First-principles data

H_i near the SiO2/Si-strained Si0.75Ge0.25(001) interface, d = 0.9 Å from interface 2 into Si0.75Ge0.25, q = +1: 2 Si neighbours, q = -1: 1 Si neighbours by HISS (remark: one site in one model; the same calculation in HSE06 missed its lab check) → energy of the +1/-1 transition level relative to the valence-band edge of Si0.75Ge0.25 0.82 eV
a Si dangling bond (backed by two Ge and one Si) with added S near the interface of HfO2/SiO2 on Si0.75Ge0.25(001) strained to Si, 0.6 Å into the Si0.75Ge0.25 from interface 4, the lower (001) face of Si0.75Ge0.25 against SiO2 by hybrid DFT (HSE06) (remark: one site in one model; one charge is only metastable; a lower structure may be missing; the passivant also bonds to other atoms; this method missed its lab check) → energy of the +1/-1 transition level relative to the valence-band edge of Si0.75Ge0.25 -0.13 eV, energy of the 0/-1 transition level relative to the valence-band edge of Si0.75Ge0.25 -0.50 eV